adsorbate-free Mo(110), surface Mo atom (bonded to H and 10 Mo, and to Si of the adsorbate; 0.1 Å above the adsorbate-free surface's top heavy atom; one of 2 alike) beside reacted SiH3(NEt2) (split into C4H11NSi (on Mo) and 2 × H (on Mo)), coverage = 0.89/nm2 by r2SCAN+rVV10 (remark: other products may be lower) → bond distance R(Mo–H) 1.91 Å, shortest Mo–Mo bond length 2.67 Å, largest bond length d(Mo–Mo) 3.17 Å, Mo(surface)-Si(adsorbate) bond distance 2.50 Å